First-principles data

## 2H-TaSe2 (space group P63/mmc), Mg substituting for Ta, 1 in 8
HSE06+D3(BJ) results
remark: doubtful: the cells may differ in a second way, such as a distortion that only some of them made, so their differences needn't come from the stated change
density of states N(E) averaged over approximately E_F ± 0.4 eV: 0.420 states/eV per atom

## SrRhAs (space group P6₃/mmc), neutral strontium self-interstitial, cell size N_atoms = 24
DFT (r2SCAN) results
density of states N(E) averaged over approximately E_F ± 0.4 eV: 0.624 states/eV per atom